CHGNet 0.3.0 (machine-learned potential) predicts that orthorhombic perovskite calcium ruthenium trioxide (under uniaxial strain of +0.8% in the [100] direction) has an energy relative to the unstrained cell of 0.241 meV/atom and a uniaxial stress, positive in tension of 0.873 GPa. DFT-PBEsol predicts that Zn₅S₂Te₃ [R3m, rhombohedral] (under uniaxial strain of -2.25% in the [1-100] direction, other dimensions fixed) has an energy relative to the unstrained cell of 3.858 meV/atom and a uniaxial stress, positive in tension of -2.295 GPa. DFT (LDA) predicts that α-tin(II) sulfide (-2.4% (100) biaxial strain) has an energy relative to the unstrained cell of 9.007 meV/atom and a mean in-plane stress, positive in tension of -2.748 GPa. PET-OMAD-S (machine-learned potential) predicts that CdZnS₂ [R3m, rhombohedral] (biaxially strained by -3% in the (0001) plane, cell otherwise fixed) has an energy relative to the unstrained cell of 19.06 meV/atom and a mean in-plane stress, positive in tension of -4.961 GPa. DFT-PBE predicts that Fe₃C₂ [I4/mmm, tetragonal] (+1.5% (001) biaxial strain) (remark: doubtful) has an energy relative to the unstrained cell of 5.857 meV/atom. PET-OMat-S+D3(BJ) (machine-learned potential) predicts that 1T-HfSe2 [P-3m1] (+3% biaxial strain in the (0001) plane, other dimensions held) has an energy relative to the unstrained cell of 19.24 meV/atom and a mean in-plane stress, positive in tension of 3.968 GPa. PBE+D3(BJ) predicts that Tl2Al2SSe3 [P3m1] (-2.4% uniaxial strain along [1-100]) has an energy relative to the unstrained cell of 3.246 meV/atom and a uniaxial stress, positive in tension of -1.608 GPa. DFT-PBEsol predicts that orthorhombic dicalcium silicide (under uniaxial strain of -1% in the [010] direction) has an energy relative to the unstrained cell of 0.495 meV/atom and a uniaxial stress, positive in tension of -0.564 GPa. MACE-MPA-0 (machine-learned potential) gives Pd₂InAl₃ [Fmm2, orthorhombic] (+2% (100) biaxial strain) an energy relative to the unstrained cell of 8.237 meV/atom and a mean in-plane stress, positive in tension of 3.718 GPa. PET-MAD-S 1.6 (machine-learned potential) predicts that CuPt-ordered Ga2PAs [R3m] (+2.25% biaxial strain in the (0001) plane, other dimensions held) has an energy relative to the unstrained cell of 11.29 meV/atom and a mean in-plane stress, positive in tension of 3.584 GPa. rigid-ion Morse (force field) gives GeSi₃O₈ [P-4, tetragonal] (+0.8% (001) biaxial strain) (remark: doubtful) an energy relative to the unstrained cell of 0.891 meV/atom and a mean in-plane stress, positive in tension of 0.956 GPa. PET-MAD-S 1.6 (machine-learned potential) gives RbNaLi₂O₂ [Pmn2₁, orthorhombic] (under uniaxial strain of +2.4% in the [001] direction) an energy relative to the unstrained cell of 0.680 meV/atom and a uniaxial stress, positive in tension of 0.564 GPa. MACE-MPA-0 (machine-learned potential) predicts that CaMnBi₂ [P4/nmm, tetragonal] (+3.6% (100) biaxial strain) has an energy relative to the unstrained cell of 13.48 meV/atom and a mean in-plane stress, positive in tension of 1.981 GPa. DFT-PBE gives InGa₂As₃ [Imm2, orthorhombic] (under uniaxial strain of +4.5% in the [001] direction) an energy relative to the unstrained cell of 10.49 meV/atom and a uniaxial stress, positive in tension of 3.026 GPa. DFT-PBEsol predicts that Ba2BiTaO6 [R-3] (+1% biaxial strain in the (0001) plane) has an energy relative to the unstrained cell of 2.361 meV/atom and a mean in-plane stress, positive in tension of 2.396 GPa. MACE-MPA-0 (machine-learned potential) predicts that K₃TaNb₂O₉ [Cm, monoclinic] (-2% (100) biaxial strain) has an energy relative to the unstrained cell of 7.544 meV/atom and a mean in-plane stress, positive in tension of -5.058 GPa. DFT-PBEsol predicts that Sn₂GeSiO₈ [P2/m, monoclinic] (-1% (001) biaxial strain) has an energy relative to the unstrained cell of 2.242 meV/atom and a mean in-plane stress, positive in tension of -3.114 GPa. DFT-PBEsol predicts that Hf₃ZrO₈ [Amm2, orthorhombic] (-1.5% (010) biaxial strain) has an energy relative to the unstrained cell of 5.321 meV/atom and a mean in-plane stress, positive in tension of -5.067 GPa. DFT (LDA) gives Ga₂AlN₃ [Immm, orthorhombic] (under uniaxial strain of -2% in the [100] direction) an energy relative to the unstrained cell of 5.395 meV/atom and a uniaxial stress, positive in tension of -9.927 GPa. MACE-MPA-0 (machine-learned potential) gives Mn₂Pt₃Ni₃ [P4mm, tetragonal] (under uniaxial strain of +1% in the [100] direction) an energy relative to the unstrained cell of 0.775 meV/atom and a uniaxial stress, positive in tension of 1.857 GPa. DFT-PBEsol predicts that MgCd₃Zn₄O₈ [Pm, monoclinic] (under uniaxial strain of +2.25% in the [001] direction, other dimensions fixed) has an energy relative to the unstrained cell of 3.727 meV/atom and a uniaxial stress, positive in tension of 4.255 GPa. MACE-MPA-0 (machine-learned potential) predicts that KNa₃In₂Al₂ [P-4m2, tetragonal] (under uniaxial strain of +0.5% in the [110] direction) has an energy relative to the unstrained cell of 0.043 meV/atom and a uniaxial stress, positive in tension of 0.107 GPa. CHGNet 0.3.0 (machine-learned potential) gives SnSiO₄ [Cmmm, orthorhombic] (under uniaxial strain of +1.6% in the [100] direction) an energy relative to the unstrained cell of 2.673 meV/atom and a uniaxial stress, positive in tension of 5.245 GPa. PET-OMat-S (machine-learned potential) predicts that TaCoCu [Cmcm, orthorhombic] (sheared by +1.5% between the [001] and [010] axes) has an energy relative to the unstrained cell of 0.643 meV/atom and a shear stress of 1.055 GPa.